Calculated properties

[transition-state theory on HSE06-D3(BJ)//r2SCAN+rVV10] amorphous SiO₂ surface bearing 4.1 OH groups per nm², reaction O-H* + HfCp(NMe2)3 → O-Hf(C5H5)(NMe2)2* + HNMe2 (HfCp(NMe2)3 = (cyclopentadienyl)tris(dimethylamido)hafnium) at a full inhibitor layer of benzotriazole (bound by benzotriazole + OH* → C6H4N3* + H2O; 2.1 per nm²), 1.45 nm² supercell, gas pressure 10 Pa (remark: not checked against measurements; from a constrained structure, not a true saddle; one patch of a glass that a learned potential made; the slab has a lower form; the top may be a constrained point on the way into the layer; with estimated vibrations): Arrhenius Ea of the reaction from the adsorbed state at 250 °C = 0.47 eV, log k (base 10, k in s⁻¹) for the surface reaction from the adsorbed state at 250 °C = 7.5, log10 of the reverse rate constant in s⁻¹ at 250 °C = 4.5, base-10 logarithm of the reactive sticking coefficient, 250 °C = -2.3
[transition-state theory on optB88-vdW//r2SCAN+rVV10] a-Si₃N₄ with 4.3 NH₂/nm² and 4.3 NH/nm², reaction N-H* + Hf(NMe2)4 → N-Hf(NMe2)3* + HNMe2 (Hf(NMe2)4 = tetrakis(dimethylamido)hafnium) at a full inhibitor layer of butylamine (bound by BuNH2 → C4H11N*; 1.7 per nm²), less one molecule per cell,, 1.16 nm² supercell, gas pressure 10 Pa (remark: not checked against measurements; its edge-sharing tetrahedra may be unusually reactive; one patch of a glass that a learned potential made; the slab has a lower form; with estimated vibrations): Arrhenius Ea of the reaction from the adsorbed state at 250 °C = 0.38 eV, log k (base 10, k in s⁻¹) for the surface reaction from the adsorbed state at 250 °C = 9.4, base-10 logarithm of the reactive sticking coefficient, 250 °C = -0.1
[transition-state theory on optB88-vdW//r2SCAN+rVV10] bare TiN(100) surface, reaction Ru(EtCp)2 → C14H17Ru* + H* (by C-H scission, on the surface's metal atoms; Ru(EtCp)2 = bis(ethylcyclopentadienyl)ruthenium) at a full inhibitor layer of pivalic acid (bound by tBuCOOH → C5H9O2* + ½ H2; 3.9 per nm²), 1.78 nm² supercell, gas pressure 10 Pa (remark: not checked against measurements; from a constrained structure, not a true saddle; its electronic state is in doubt; the reference layer relaxed to a lower form; with estimated vibrations): Arrhenius Ea of the reaction from the adsorbed state at 250 °C = 2.96 eV, log k (base 10, k in s⁻¹) for the surface reaction from the adsorbed state at 250 °C = -15.0
[transition-state theory on r2SCAN+rVV10] amorphous Al₂O₃ surface bearing 7.2 OH groups per nm², reaction O-[C2H6ClSi]* + MoCl5 → O-MoCl4* + [C2H6ClSi]Cl at a full inhibitor layer of dichlorodimethylsilane (bound by SiMe2Cl2 + H* → SiC2H6Cl* + HCl; 3.6 per nm²), 1.11 nm² supercell, gas pressure 10 Pa (remark: not checked against measurements; from a constrained structure, not a true saddle; one patch of a glass that a learned potential made; the slab has a lower form; with estimated vibrations): Arrhenius Ea of the reaction from the adsorbed state at 400 °C = 3.44 eV, base-10 logarithm of the Arrhenius A factor for reaction from the adsorbed precursor state in s⁻¹ at 400 °C = 10.3, log k (base 10, k in s⁻¹) for the surface reaction from the adsorbed state at 400 °C = -15.5, base-10 logarithm of the reactive sticking coefficient, 400 °C = -29.3
[transition-state theory on optB88-vdW//r2SCAN+rVV10] bare W(110) slab, reaction Hf(NEtMe)4 → C12H31HfN4* + H* (by C-H scission; Hf(NEtMe)4 = tetrakis(ethylmethylamido)hafnium) at a full inhibitor layer of ethanol (bound by EtOH → C2H5O* + ½ H2; 6.7 per nm²), 1.48 nm² supercell, gas pressure 10 Pa (remark: not checked against measurements; an unconfirmed saddle; the inhibitors move aside, over an unknown barrier; with estimated vibrations): Arrhenius Ea of the reaction from the adsorbed state at 250 °C = 2.50 eV, log k (base 10, k in s⁻¹) for the surface reaction from the adsorbed state at 250 °C = -14.6, log10 of the reverse rate constant in s⁻¹ at 250 °C = 2.3, base-10 logarithm of the reactive sticking coefficient, 250 °C = -26.5
[transition-state theory on rev-vdW-DF2//r2SCAN+rVV10] bare Cu(111), reaction HfCl4 → HfCl3* + Cl* at a full inhibitor layer of hexafluoroacetylacetone (enol) (bound by Hhfac → C5HO2F6* + ½ H2; 2.7 per nm²), less one molecule per cell,, 1.48 nm² cell, gas at 10 Pa (remark: not checked against measurements; the inhibitors move aside, over an unknown barrier; with estimated vibrations): Arrhenius Ea of the reaction from the adsorbed state at 250 °C = 0.28 eV, log k (base 10, k in s⁻¹) for the surface reaction from the adsorbed state at 250 °C = 10.5, log10 of the reverse rate constant in s⁻¹ at 250 °C = 11.3, log₁₀ of the forward reaction rate per surface site (s⁻¹) at 250 °C, back reaction ignored = 3.4
[transition-state theory on r2SCAN+rVV10] bare Ru(0001) slab, reaction RuO4 → RuO3* + O* at a full inhibitor layer of 2,2,6,6-tetramethyl-3,5-heptanedione (enol) (bound by Hthd → C11H19O2* + ½ H2; 1.9 per nm²), 1.57 nm² supercell, gas pressure 10 Pa (remark: not checked against measurements; from a constrained structure, not a true saddle; the adsorbed precursor is ionized, so this holds only at about one per cell; the inhibitors move aside, over an unknown barrier; the top may be a constrained point on the way into the layer; with estimated vibrations): Arrhenius Ea of the reaction from the adsorbed state at 250 °C = 0.14 eV, base-10 logarithm of the Arrhenius A factor for reaction from the adsorbed precursor state in s⁻¹ at 250 °C = 12.1, log k (base 10, k in s⁻¹) for the surface reaction from the adsorbed state at 250 °C = 10.7
[transition-state theory on r2SCAN+rVV10] amorphous HfO₂ surface bearing 6.7 OH groups per nm², reaction O-H* + HfCp(NMe2)3 → O-Hf(C5H5)(NMe2)2* + HNMe2 (HfCp(NMe2)3 = (cyclopentadienyl)tris(dimethylamido)hafnium) at a full inhibitor layer of bis(dimethylamino)dimethylsilane (bound by SiMe2(NMe2)2 + H* → SiC4H12N* + C2H7N; 1.7 per nm²), 1.19 nm² supercell, gas pressure 10 Pa (remark: not checked against measurements; one patch of a glass that a learned potential made; with estimated vibrations): Arrhenius Ea of the reaction from the adsorbed state at 250 °C = 1.80 eV, base-10 logarithm of the Arrhenius A factor for reaction from the adsorbed precursor state in s⁻¹ at 250 °C = 8.1, log k (base 10, k in s⁻¹) for the surface reaction from the adsorbed state at 250 °C = -9.3, base-10 logarithm of the reactive sticking coefficient, 250 °C = -21.9
[transition-state theory on ωB97M-V//r2SCAN+rVV10] amorphous TiO₂ surface bearing 4.1 OH groups per nm², reaction C5H13O3Si* + H2O → C5H14O3Si + OH* at a full inhibitor layer of trimethoxy(propyl)silane (bound by Si(nPr)(OMe)3 + H* → SiC5H13O2* + CH4O; 2.0 per nm²), 1.46 nm² supercell, gas pressure 10 Pa (remark: r2SCAN+rVV10 missed its lab check on layers' densities and losses; one patch of a glass that a learned potential made; the reference surface relaxed to a lower form; with estimated vibrations): Arrhenius Ea of the reaction from the adsorbed state at 250 °C = 1.32 eV, log k (base 10, k in s⁻¹) for the surface reaction from the adsorbed state at 250 °C = 0.0, log10 of the reverse rate constant in s⁻¹ at 250 °C = 9.8, Arrhenius activation energy for desorption of the gaseous product at 250 °C = 1.28 eV, decadic logarithm of the rate constant for release of the gaseous product from the surface in s⁻¹ at 250 °C = 7.1, base-10 logarithm of the reactive sticking coefficient, 250 °C = -11.4
[transition-state theory on rev-vdW-DF2//r2SCAN+rVV10] hydroxylated m-ZrO₂(-111) surface (4.5 bridging OH/nm²), reaction O-H* + Hf(NMe2)4 → O-Hf(NMe2)3* + HNMe2 (Hf(NMe2)4 = tetrakis(dimethylamido)hafnium), 1.33 nm² supercell, gas pressure 10 Pa (remark: this method missed its lab check on sticking probabilities; includes a rearrangement of the surface): Arrhenius Ea of the reaction from the adsorbed state at 250 °C = 0.40 eV, log k (base 10, k in s⁻¹) for the surface reaction from the adsorbed state at 250 °C = 9.4